Simulation summary

## reaction SiH3N(CH3)2* → N(CH3)2* + SiH3* on Ni-terminated δ-Ni2Si(100) (axes b < a < c) precovered with 2.9 CH2CHCH2 per nm², cell cross-section 1.05 nm^2
harmonic transition-state theory on r2SCAN+rVV10//rev-vdW-DF2 results
remark: the same calculation in rev-vdW-DF2 missed its lab check on clean surfaces' barriers; the barrier may be too high, as the path starts above the reactants' lowest state; the layer rearranges into a higher form than its reference, and a lower one may exist; may be too fast, as any rise to the separated fragments isn't counted
decadic logarithm of the reactive sticking coefficient at 300 °C in the absence of blocking by the layer: -1.1